formula	symmetry	system	observed	functional	remark	energy of formation [eV per atom]
SbNbO₄	P6̄m2	-	-	PBE	doubtful: it includes the strain energy of another functional's geometry	-1.18
Ti3InN4	Pm-3m	-	-	PBE	-	-0.95
ordered Mg₀.₅Cd₀.₂₅Zn₀.₂₅O	P3m1	ordered P3m1 structure with 10% unlike-atom pairs	-	SCAN	doubtful: it includes the strain energy of another functional's geometry	-2.15
CaCuSnO₄	I4mm	-	-	PBE	-	-1.41
LiF	Fm3̄m	-	formation enthalpy = -612.1 kJ/mol, or -3.172 eV/atom (cubic, 298 K)	RPBE	-	-2.86
ScSbO4	I41/amd	-	-	PBEsol	-	-2.17
Au2CuInSn	P3m1	-	-	PBE	-	-0.08
ordered Sn₀.₅Si₀.₅O₂	F4̄3m	-	-	PBEsol	-	-2.04
antiperovskite Sr₃SnO	Pm3̄m	-	-	PBE	-	-1.51
HfWO₅	I4mm	-	-	RPBE	doubtful: it includes the strain energy of another functional's geometry	-2.47
BiSbSTe2	R3m	-	-	PET-MAD-S 1.6 (machine-learned potential)	doubtful: it includes the strain energy of another functional's geometry	-0.22
AlB5N6	P-6m2	-	-	PBE+D3(BJ)	-	-0.73